{"compound": "aminated monoclinic HfO2(001), with 3.8 bridging NH2 and 3.8 bridging OH per nm²", "system": "O atom (bonded to C, and to Hf of the surface; accepting an H bond from O) of intact adsorbed acetylacetone (enol), coverage 0.95 per nm²", "method": "r²SCAN on r²SCAN+rVV10 geometries", "remark": "the surface is metastable, as it has a lower form; at best metastable, as a reacted form is lower", "initial-state Bader charge of O (no core hole) [e]": -1.24, "Bader charge on O in the core-hole state, including the charge of the hole [e]": -0.75, "screening electrons gained by the adsorbate with the core hole (Bader count, which overstates charge transfer)": 0.13}